We ran MACE-MPA-0 (machine-learned potential) on NiSb2W in P6_3/mmc and found that its shear modulus (Hill average) is 42.28 GPa, its Young's modulus (Hill average) is 113.3 GPa, its elastic constant C11 is 139.0 GPa, its elastic constant C12 is 92.94 GPa, its elastic constant C13 is 107.7 GPa and its elastic constant C33 is 195.5 GPa.

When Al2LaLuO6 in P4/mmm (at 12 GPa) is calculated with vdW-DF2, the volume is 10.4 Å³/atom.

When DyPtSb in I-4m2 (-1% uniaxial strain along [001]) is calculated with DFT-PBEsol, the lattice constant a is 4.634 Å, the lattice constant c is 6.492 Å, the density is 11.42 g/cm³, the mean distance to the nearest neighbour is 2.829 Å, the shortest distance from Pt to its first shell of neighbours is 2.829 Å and the longest distance from Pt to its first shell of neighbours is 2.829 Å.

When V2PdCu in P4/mmm is calculated with r2SCAN+SOC, the computed band gap is 0.00 eV.

We ran rVV10 on C5H5NO3S in P21/c (at 1.5 GPa) and found that its mean electron mass is 1.98 m_e.

When YPdAu4 in F-43m is calculated with DFT-HSE06, the volume is 19.2 Å³/atom.

We ran r2SCAN+D3(BJ) on C24H28N2O4 in C2/c and found that its shortest distance from H to its first shell of neighbours is 1.022 Å and its longest distance from H to its first shell of neighbours is 1.092 Å.

When CdPb2S2Se in Imm2 (under +2.25% shear between [001] and [100]) is calculated with DFT-HSE06, the mean electron mass is 0.19 m_e.